First-principles data

formula, case, method, result
aqueous species Co(HO₂)(H₂O)₅⁺, "octahedral, quartet, ligand bound by 1 O, protonated at O; ligand, in any protonation state: peroxide", ωB97M-V/SMD//B3LYP-D4 with no outer waters, IAO partial charge of Co 1.40 e; partial charge of the coordinated HO₂ group in the intrinsic atomic orbital basis -0.75 e; mean IAO partial charge on the H₂O ligands 0.07 e; IAO charge on the most positive H 0.433 e; Co spin population 2.76
[Co(NH₃)₂(H₂O)₄]³⁺ complex in water, singlet octahedral complex, ωB97M-V/SMD//B3LYP-D4 with no outer waters, IAO partial charge of Co 1.44 e; mean IAO charge per ammine ligand 0.36 e; mean IAO partial charge on the H₂O ligands 0.21 e; IAO charge on the most positive H 0.457 e
aqueous [Co(C3H6NO3)(H2O)4]⁺, "octahedral, quartet, ligand bound by 1 amine N and 1 carboxyl O, protonated at alcohol O; ligand, in any protonation state: L-serinate", ωB97M-V/SMD//B3LYP-D4 with no outer waters, IAO partial charge of Co 1.41 e; intrinsic atomic orbital charge on the L-serinate ligand -0.67 e; mean IAO partial charge on the H₂O ligands 0.07 e; IAO charge on the most positive H 0.433 e; Co spin population 2.78
[Co(NH₃)₃(OH)(H₂O)₂]²⁺(aq), singlet octahedral complex, ωB97M-V/SMD//B3LYP-D4 with no outer waters, IAO partial charge of Co 1.38 e; mean IAO charge per ammine ligand 0.30 e; q_IAO(OH ligand) -0.60 e; mean IAO partial charge on the H₂O ligands 0.16 e; IAO charge on the most positive H 0.442 e
aqueous [Co(H2O)6]³⁺, "octahedral, singlet", ωB97M-V/SMD//B3LYP-D4 with no outer waters, IAO partial charge of Co 1.54 e; mean IAO partial charge on the H₂O ligands 0.24 e; IAO charge on the most positive H 0.460 e